Calculated properties

β-phase Si$_{3}$N$_{4}$(0001), clean and reconstructed, one impact of a neutral 25 eV Cl atom, incidence along the surface normal, impact parameter 1.78 Å with respect to N at 0.8 Å depth and 0.46 Å with respect to Si at 1.9 Å depth, surface temperature 0 K, depth counted downward from the top host atom by r2SCAN molecular dynamics (remark: one trajectory, not a mean) => depth of the impinging particle after 40.2 fs of simulation time 0.62 angstrom, depth of the impinging particle after 57.7 fs of simulation time 0.15 angstrom, depth of the impinging particle after 140.1 fs of simulation time -1.82 angstrom, depth of the impinging particle after 293.2 fs of simulation time -1.94 angstrom, depth of the impinging particle after 461.6 fs of simulation time -2.05 angstrom, depth of the impinging particle after 632.8 fs of simulation time -1.23 angstrom
F-Si(100)(2×1) with one Si-F bond on each dimer atom, one impact of a neutral 75 eV Ar atom, normal incidence, aimed 0.1 Å from the highest atom (F), path passing 0.11 Å from F 1.5 Å above the top and 0.60 Å from Si at the top, slab at 0 K, depth below the host's highest atom (negative above) by r2SCAN molecular dynamics (remark: the slab is thin for this impact; one trajectory, not a mean) => depth of the impinging particle after 29.7 fs of simulation time -1.57 angstrom, depth of the impinging particle after 46.6 fs of simulation time -1.10 angstrom, depth of the impinging particle after 103.6 fs of simulation time -0.33 angstrom, depth of the impinging particle after 214.6 fs of simulation time -1.03 angstrom, depth of the impinging particle after 337.6 fs of simulation time -2.34 angstrom, depth of the impinging particle after 409.6 fs of simulation time -3.10 angstrom
clean (110)-oriented molybdenum surface, one impact of a neutral 50 eV Ar atom, normal incidence, impact parameters 1.56 and 1.68 Å to two top-layer Mo atoms, slab at 0 K, depth measured from the topmost host atom, positive inward by r2SCAN molecular dynamics (remark: one trajectory, not a mean) => depth of the impinging particle after 134 fs of simulation time -3.82 angstrom
initially bare TiN(100), after 11.2 exchanges per nm² of N for 2 O, one impact of a neutral 25 eV Ar atom, incident along the normal, aimed at a point 0.1 Å from the highest Ti atom, on a line that passes 0.10 Å from Ti at the top and 1.69 Å from O 0.4 Å above the top, slab at 0 K, depths below the host's highest atom, negative above it by r2SCAN molecular dynamics (remark: one trajectory, not a mean) => depth of the impinging particle after 1.2 fs of simulation time -4.26 angstrom, depth of the impinging particle after 7.1 fs of simulation time -3.61 angstrom, depth of the impinging particle after 13 fs of simulation time -2.96 angstrom, depth of the impinging particle after 18.9 fs of simulation time -2.32 angstrom, depth of the impinging particle after 26.2 fs of simulation time -1.60 angstrom, depth of the impinging particle after 28.8 fs of simulation time -1.42 angstrom
a-SiO$_{2}$ with surface Si–CH$_{3}$ groups (4.1 nm⁻²), one impact of a neutral 25 eV Kr atom, perpendicular incidence, aimed 0.1 Å off the highest Si atom, path 1.28 Å from H (1.7 Å above the top) and 1.40 Å from C (0.8 Å above the top), substrate at 0 K, depths from the host's highest atom, positive downward, negative above by r2SCAN molecular dynamics (remark: one trajectory, not a mean; a learned potential made the glass) => depth of the impinging particle after 50.8 fs of simulation time -1.14 angstrom, depth of the impinging particle after 82.3 fs of simulation time -0.77 angstrom, depth of the impinging particle after 163.6 fs of simulation time -1.57 angstrom, depth of the impinging particle after 199.9 fs of simulation time -2.13 angstrom, depth of the impinging particle after 234.9 fs of simulation time -2.69 angstrom, depth of the impinging particle after 302.2 fs of simulation time -3.80 angstrom
Cl-covered monoclinic HfO$_{2}$($\bar{1}$11) with 2.3 terminal (on-top) and 6.9 bridging Cl per nm², one impact of a neutral 15 eV Ar atom, normal incidence, aimed at a point 0.1 Å from the middle of the widest gap between the top atoms, trajectory passing 0.14 Å from O 0.6 Å below the top and 1.89 Å from Hf 0.1 Å below the top, slab at 0 K, depth measured down from the host's highest atom, negative above it by r2SCAN molecular dynamics (remark: one trajectory, not a mean) => depth of the impinging particle after 1.3 fs of simulation time -4.84 angstrom, depth of the impinging particle after 8.9 fs of simulation time -4.19 angstrom, depth of the impinging particle after 16.6 fs of simulation time -3.54 angstrom, depth of the impinging particle after 24.3 fs of simulation time -2.91 angstrom, depth of the impinging particle after 32.3 fs of simulation time -2.29 angstrom, depth of the impinging particle after 43.1 fs of simulation time -1.59 angstrom